Within r²SCAN, cubic ScAg₂Al [Fm3̄m] is found to have a mass per unit volume of 6.77 g/cm^3, a cohesion energy of 3.67 eV atom⁻¹ and a density of states at the Fermi level of 0.37 per eV per atom.
tetragonal Li₂CuScO₄ [I4̄m2] was studied in r²SCAN, where its volume per atom equals 9.2 A^3/atom.
orthorhombic BaNi₂F₆ [Pnma] was studied in r2SCAN+U, where its net magnetic moment μ equals 0.00 μB/atom.
Li3Ni3In2 [Pn-3m] was studied in r²SCAN, where its ΔEf equals -0.14 eV atom⁻¹.